Calculated properties

Formula, System, Method, Remark, Bader charge of Co (ground state) [e], "Bader charge of Co (with the core hole, counting its charge) [e]", Local spin moment of Co (ground state) [μB], Local spin moment of Co (with the core hole) [μB]
bare Co(0001) slab, "surface Co atom (bonded to 9 Co, and to O of the adsorbate; 0.1 Å above the adsorbate-free surface's top heavy atom; one of 6 alike) beside reacted O2 (split into 2 × O (on Co)), adsorption density 1.19 nm⁻²", r2SCAN on r2SCAN+rVV10 geometries, other products may be lower, 0.25, 0.10, 1.87, 0.55